formula  space group  case  functional  work function φ [eV]
(101)-oriented MgSc₄Zr surface  P4/mmm  12.4 Å film  r2SCAN  3.29